Calculated properties

AlH(CH3)Cl(ads) → Al(CH3)Cl(ads) + H(ads) on Al-terminated γ-TiAl(110) was studied in harmonic transition-state theory on r²SCAN+rVV10//rev-vdW-DF2 (remark: the same calculation in rev-vdW-DF2 missed its lab check on barriers; the slab's lower magnetic state isn't used), where its log₁₀ of the forward rate constant k_f (s⁻¹) at 200 °C equals 13.0, its log₁₀ of the forward rate constant k_f (s⁻¹) at 300 °C equals 13.1, its log₁₀ of the forward rate constant k_f (s⁻¹) at 400 °C equals 13.1, its log10(k_rev/s⁻¹) at 300 °C, per site at unit coverages equals 8.1 and its log10 of the reactive sticking coefficient at 300 °C equals 0.0.